DFT results

Calculations on H2O adsorbed on amorphous SiO2 with 2.1 OSiMe3 and 2.1 OH per nm² (molecular adsorbate, areal density 0.69 nm⁻²) with ωB97M-V//r²SCAN+rVV10 (remark: not checked against measurements; distant slab atoms move, so it may depend on the cell's size; one small patch, and a learned potential made the glass; the surface is metastable, as it has a lower form) yield an adsorption energy E_ads (negative = exothermic) of -0.60 eV.
Calculations on NbCl5 on Si(100)-(2×1) where every dimer carries one OH on one atom and one H on the other, the OH always on the same side of the row (molecular adsorbate, areal density 0.85 nm⁻²) with ωB97M-V//r²SCAN+rVV10 (remark: not checked against measurements) yield an adsorption energy E_ads (negative = exothermic) of -1.51 eV.